We ran HSE06 hybrid DFT on Sn4SSe3 (space group R-3m) and found that its formation energy is -0.4 eV/atom.

We ran GGA-PBEsol on AlZr2Sc (space group P4/mmm, tetragonal) and found that its formation energy is -0.2 eV/atom.

We ran HSE06 hybrid DFT on AlAgZr2 (space group P4/mmm, tetragonal) and found that its formation energy is -0.3 eV/atom.

When ScAgTe2 (space group P-4m2) is calculated with r2SCAN meta-GGA (remark: doubtful: it includes the strain energy of another functional's geometry), the formation energy is -0.9 eV/atom.

We ran RPA@r2SCAN on delafossite silver aluminate (space group R-3m, rhombohedral) and found that its formation energy is -2.2 eV/atom.

We ran rVV10 on ordered TlI0.5Cl0.5 (space group Amm2, orthorhombic) and found that its formation energy is -1.0 eV/atom.

When SrPt3P (space group P4mm) is calculated with GGA-PBEsol, the formation energy is -0.8 eV/atom.

We ran r2SCAN meta-GGA on ScPb2TaO6 (space group Amm2) and found that its formation energy is -2.6 eV/atom.

We ran MACE-MPA-0 (machine-learned potential) on CoRuSrAs2 (space group I-4m2, tetragonal) and found that its formation energy is -0.6 eV/atom.

We ran vdW-DF-cx on Ta2Ti2GeSi (space group P4mm) and found that its formation energy is -0.5 eV/atom.

We ran DFT-LDA on PbSiTeO6 (space group P312, trigonal) (remark: doubtful: it includes the strain energy of another functional's geometry) and found that its formation energy is -2.0 eV/atom.

We ran HSE06 hybrid DFT on Ag2CsCl2I (space group P2_1/m, monoclinic) and found that its formation energy is -1.1 eV/atom.

We ran GGA-PBEsol on ordered CaHf1.5Zr0.5Ir2 (space group C222, orthorhombic) and found that its formation energy is -0.7 eV/atom.

When KN3 (potassium azide) (space group P4/mmm, tetragonal) is calculated with RPA@r2SCAN, the formation energy is 0.0 eV/atom. In experiments on KN3 (I4/mcm), the formation enthalpy is -0.33 kcal/mol.

When ScBa2O4 (space group I4/mmm, tetragonal) is calculated with HSE06 hybrid DFT, the formation energy is -2.7 eV/atom.

We ran HSE06 hybrid DFT on SnHgCu2Se2Te2 (space group C2, monoclinic) and found that its formation energy is -0.3 eV/atom.